{"compound": "Ti3GaAl2", "space_group": "P2/m", "system": "(001) surface, 13.9 Å film", "method": "DFT-PBE", "calculated band gap [eV]": 0.00}
{"compound": "wurtzite AlN", "space_group": "P63mc", "system": "(11-20) surface, 9.4 Å film", "method": "PBE+D3", "EA [eV]": 2.74, "measured": "AlN (P63mc): electron affinity 1.9 eV"}
{"compound": "(112̄0) CdMgS₂ surface", "space_group": "No. 156", "system": "6.0 Å thin film", "method": "r2SCAN+D4", "E_surf [J/m2]": 0.64}
{"compound": "ilmenite CdO₃Sn", "space_group": "No. 148", "system": "neutral missing tin atom, supercell size: 30 atoms", "method": "PBE+D3", "net magnetic moment of the simulation cell (spin only) [Bohr magnetons]": 4.001, "largest local magnetic moment (spin contribution) [Bohr magnetons]": 0.476}
{"compound": "Al5GaN6", "space_group": "P31m", "system": "(10-10) surface, 9.4 Å film", "method": "SevenNet-l3i5+D3(BJ) (machine-learned potential)", "E_surf [J/m2]": 2.69}
{"compound": "MoSSe", "space_group": "No. 164", "system": "freestanding sheet, 1 layer thick", "method": "optB88-vdW", "cleavage energy [J/m2]": 0.43}
{"compound": "InSc2N3", "space_group": "Amm2", "system": "Pb substituting for In (site 1 of 2), 1 in 4", "method": "MACE-MPA-0 (machine-learned potential)", "ΔE_sub [eV]": 1.97}
{"compound": "(100) Cu2Sb-type AlGeMn surface", "space_group": "No. 129", "system": "5.8 Å thin film", "method": "DFT-PBE", "electronic DOS in a window of about ±0.2 eV centered on the Fermi energy [states/eV per atom]": 0.771, "spin polarization near the Fermi level [%]": -22.58, "largest local magnetic moment (spin contribution) [Bohr magnetons]": 2.441}
{"compound": "InSb", "system": "(110) slab, thickness ~11 Å, As replacing the outermost Sb atoms", "method": "DFT-PBE", "EA [eV]": 3.95}
{"compound": "rutile SnO2", "space_group": "P42/mnm", "system": "(100) surface, 11.9 Å film", "method": "PET-OMAD-S (machine-learned potential)", "E_surf [J/m2]": 1.29}
{"compound": "Li2CaSiO4", "space_group": "I-42m", "system": "(100) surface, 10.1 Å film", "method": "DFT-PBEsol", "EA [eV]": 2.96}
{"compound": "(010) AlB₂GaN₄ surface", "space_group": "No. 8", "system": "7.1 Å thin film", "method": "PBE0@PBE", "calculated direct gap E_g,dir [eV]": 4.116}
{"compound": "InN₅Sc₃Y", "space_group": "No. 44", "method": "DFT-PBEsol", "E_form [eV atom⁻¹]": -1.55}
{"compound": "C15 HfZn₂", "space_group": "No. 227", "method": "DFT-r2SCAN", "remark": "doubtful", "electronic DOS in a window of about ±0.4 eV centered on the Fermi energy [states/eV per atom]": 0.852}
{"compound": "4H-BaMn₂O₆Sr", "method": "DFT-PBE", "remark": "not the ground state", "E_form [eV atom⁻¹]": -2.26}
{"compound": "Cs₂Mn₃S₄", "space_group": "No. 72", "method": "r2SCAN0", "remark": "not the ground state", "calculated largest spacing between adjacent energy levels near the Fermi level [eV]": 3.476, "calculated electronic gap between occupied and empty levels [eV]": 3.476, "largest local magnetic moment (spin contribution) [Bohr magnetons]": 4.515}
{"compound": "AsB₆P₄Sb", "space_group": "No. 21", "method": "GFN1-xTB (tight binding)", "effective mass of electrons [m_e]": 0.46}
{"compound": "HfMoN2", "space_group": "P-6m2", "system": "(11-20) surface, 7.4 Å film", "method": "DFT (LDA)", "electronic DOS in a window of about ±0.2 eV centered on the Fermi energy [states/eV per atom]": 0.566}
{"compound": "Mg₂S₃Sn", "space_group": "No. 71", "method": "DFT-PBE", "remark": "doubtful: it includes the strain energy of another functional's geometry", "E_form [eV atom⁻¹]": -1.00}
{"compound": "Ga2Al2AsSb3", "space_group": "R3m", "system": "Cd substituting for Al (site 1 of 2), 1 in 8", "method": "DFT-PBEsol", "ΔE_sub [eV]": 0.71}
{"compound": "GeSb₂Se₂Te₂", "space_group": "No. 160", "system": "freestanding sheet, 1 layer thick", "method": "DFT (LDA)", "remark": "doubtful", "EA [eV]": 4.69}
{"compound": "spinel Cr₂MnO₄", "method": "DFT-PBEsol", "remark": "not the ground state", "crystal density [g/cm³]": 4.962, "average nearest-neighbour interatomic distance [Å]": 2.001, "lattice parameter along the a axis [Å]": 8.419, "average distance from Mn to its 4 nearest neighbors [Å]": 2.021, "measured": "density 4.97 g/cm³ (cubic, 293 K), a = 8.437 Å (cubic spinel, 298 K)"}
{"compound": "(112̄0) PbSe₂Ta surface", "space_group": "No. 187", "system": "6.8 Å thin film", "method": "DFT-PBE", "remark": "doubtful", "electronic DOS in a window of about ±0.2 eV centered on the Fermi energy [states/eV per atom]": 0.301}
{"compound": "Hf2ZrTiO8", "space_group": "P-42m", "method": "DFT-PBEsol", "average volume per atom [Å³ per atom]": 10.6}
{"compound": "(112̄0) AlInMgO₄ surface", "space_group": "No. 160", "system": "8.2 Å thin film", "method": "DFT-PBEsol", "E_vac − E_VBM [eV]": 5.77}
{"compound": "(110) B2 TiZn surface", "space_group": "No. 221", "system": "6.6 Å thin film", "method": "PET-MAD-S 1.6 (machine-learned potential)", "E_surf [J/m2]": 2.05}
{"compound": "(112̄0) wurtzite MgSe surface", "system": "10.6 Å thin film", "method": "HSE06@PBE", "calculated direct gap E_g,dir [eV]": 3.731, "measured": "bulk MgSe (zinc blende, F-43m): band gap 4.05 eV (300 K)"}
{"compound": "Al₅AsP₄", "space_group": "No. 44", "method": "DFT-PBEsol", "directionally averaged hole effective mass (harmonic mean) [m_e]": 0.437}
{"compound": "MgO₄Sn₃", "space_group": "No. 25", "system": "freestanding sheet, number of layers: 2", "method": "PBE+D2", "remark": "doubtful", "E_vac − E_VBM [eV]": 4.75}
{"compound": "FeSi-type RuSi", "space_group": "No. 198", "system": "antimony replacing silicon, sublattice concentration 1/16", "method": "DFT-r2SCAN", "remark": "doubtful: it includes the strain energy of another functional's geometry", "ΔE_sub [eV]": 2.29}
{"compound": "(001) Co₂Cu surface", "space_group": "No. 12", "system": "11.3 Å thin film", "method": "DFT (LDA)", "electronic DOS in a window of about ±0.2 eV centered on the Fermi energy [states/eV per atom]": 0.947, "spin polarization near the Fermi level [%]": -64.45, "largest local magnetic moment (spin contribution) [Bohr magnetons]": 1.746}
{"compound": "AlGa", "space_group": "No. 166", "method": "DFT-PBEsol", "electronic DOS in a window of about ±0.4 eV centered on the Fermi energy [states/eV per atom]": 0.392}